With r²SCAN, we obtain for Cu2Al2Se2TeS in P1 a transverse speed of sound in a polycrystal of 2.583 km/s and an elastic Debye temperature of 306.4 K.

In experiments on SiO2 (phase not stated), the mean surface energy is 0.307 J/m² (silica). With revTPSS, we obtain for the (100) surface of stishovite (SiO2) (8.4 Å film) (remark: doubtful: it includes the strain energy of another functional's geometry) a surface energy of 1.28 J/m².

Calculations on the (010) MnIr5 surface in Cmmm (17.0 Å film) with PBEsol yield a density of states within about 0.2 eV of the Fermi level of 0.974 states/eV per atom, a spin polarisation near the Fermi level of 18.11 % and a largest spin moment on one atom of 2.213 μB.

With vdW-DF2, we obtain for the neutral V_Zn defect (site 2 of 4) in Mg4LaZn8 in C2/m (26-atom cell, from the pure elements) (remark: doubtful: it includes the strain energy of another functional's geometry) a defect formation energy of 0.20 eV.

Calculations on a neutral N-on-Ga antisite in SrCuGaN in P4/nmm (32-atom cell, from the pure elements) with PBEsol yield a defect formation energy of 1.62 eV.

Calculations on CuBi2S4 in C2/m with HSEsol yield a calculated band gap of 0.00 eV.

With r²SCAN, we obtain for the Br_Cl defect in KCuFCl2 in I4/mcm (1 in 12) a density of states within about 0.4 eV of the Fermi level of 0.240 states/eV per atom.

With HSE06, we obtain for the Ta_Nb defect (site 3 of 3) in Nb3WV2C6 in Pm (1 in 6) a substitution energy of -0.15 eV.